compound; case; functional; substitution energy [eV]
rock-salt CdO; N replacing O, 1 in 16; DFT (PBEsol); 4.37